Calculated properties

Within r2SCAN-D4//ωB97X-D3(BJ), the gas-phase dissociative ionization e⁻ + ZnCl2(NCMe) → ZnCl(NCMe) + Cl⁺ + 2 e⁻ (NCMe: acetonitrile) (remark: not checked against measurements) is found to have a thermodynamic energy threshold E_thr at 0 K of 17.58 eV.
Within LAK on r2SCAN geometries, an In atom (bonded to 6 O at 2.07 to 2.29 Å) in In-Ga-Zn oxide (amorphous, 3:1:1 metal atomic ratio) (defect-free, quenched sample 1) (remark: such values missed their lab check, which had only other elements; a learned potential made the glass) is found to have a ¹¹⁵In quadrupolar coupling constant C_Q of 137 MHz.